Simulation summary

Al3Ni2 [P63/mmc, no. 194], at the lattice parameters of Ni2Si3 by GGA-PBEsol → density of states within about 0.2 eV of the Fermi level 0.491 states/eV per atom
Ta3Ru [P4/mmm] by LDA (VWN) → density of states within about 0.2 eV of the Fermi level 0.471 states/eV per atom, mean Fermi velocity 5.298 10⁵ m/s